Simulation summary

Cd3CaO4 in Cmmm, keeping the Sr3CaO4 lattice by HSE06 hybrid DFT => theoretical band gap 0.91 eV
Au2CoSn in F-43m by r2SCAN meta-GGA => net magnetic moment 0.49 μB per atom
Ni2S3 in R-3m, at a pressure of 4.5 GPa by r2SCAN+D3(BJ) => volume 14.0 Å³ per atom
MnFe11Ir4 in Pm-3m, +1.6% isotropic strain within the (001) plane by r2SCAN+rVV10 => net magnetic moment 2.45 μB per atom
LaYTa2O8 in C2, -1% biaxial strain in the (001) plane by r2SCAN meta-GGA => longest distance from Y to its first shell of neighbours 2.480 Å, strain normal to the (001) plane 0.880 %
Ca2IrZnC in P4/mmm, at a pressure of 10 GPa by r2SCAN meta-GGA => lattice constant a 4.850 Å, lattice constant c 3.794 Å, density 6.506 g/cm³, mean distance to the nearest neighbour 2.345 Å, shortest distance from Ir to its first shell of neighbours 1.897 Å, longest distance from Ir to its first shell of neighbours 1.897 Å
GeHF3 in P6_3, at a pressure of 8 GPa by DFT-LDA => hole mass (harmonic mean over directions) 1.947 m_e
BiInSb2Te6 in Imm2, applied [001]–[010] shear of +2.4% by DFT (PBEsol) => density of states within about 0.2 eV of the Fermi level 0.460 states/eV per atom, energy relative to the unstrained cell 0.039 meV/atom, shear stress 0.032 GPa
NiCu5 in P-3m1 by TM (remark: doubtful: it includes the strain energy of another functional's geometry) => formation energy 0.00 eV per atom
C9H5N in P-1, at a pressure of 1.5 GPa by GW (G0W0@r2SCAN) => theoretical band gap 4.95 eV
Zr4GeC2Se in P-6m2 by DFT-LDA (remark: doubtful: it includes the strain energy of another functional's geometry) => formation energy -1.11 eV per atom
D022 VPd3 in I4/mmm by mBEEF => density of states within about 0.2 eV of the Fermi level 0.876 states/eV per atom, mean Fermi velocity 3.374 10⁵ m/s, spin polarisation near the Fermi level 31.32 %, largest spin moment on one atom 1.848 μB